## YPtNi in P-62m, (10-10) surface, 11.7 Å film
DFT (r2SCAN) results
average nearest-neighbor distance ⟨d_NN⟩: 2.598 Å
distance between the top and bottom atomic planes of the slab: 10.37 Å
minimum atomic pair distance r_min: 2.552 Å

## RhCo₂ in No. 129, (001)-oriented surface, 10.4 Å thick film
DFT (r2SCAN) results
remark: doubtful: it includes the strain energy of another functional's geometry
surface energy γ: 2.1 J/m2

## Fr₂AgF₆ in No. 225, neutral Ag-site vacancy, pure-element reservoirs, 36-atom supercell
r²SCAN-L results
remark: doubtful: it includes the strain energy of another functional's geometry
formation energy: 7.2 eV

## Ti₆Ga₂O in No. 225
HISS results
calculated band gap: 0.4 eV